Simulation summary

| Formula | Space group | System | Method | Remark | Result |
|---|---|---|---|---|---|
| tetragonal Ru3PtTiSi5 | P4mm, tetragonal | - | optB86b-vdW | doubtful | density of states within about 0.2 eV of the Fermi level 0.301 states/eV per atom |
| monoclinic Mg2SiGeN4 | Pc, monoclinic | +0.75% biaxial strain in the (010) plane | PBE+D3 | - | volume 11.6 Å³ per atom |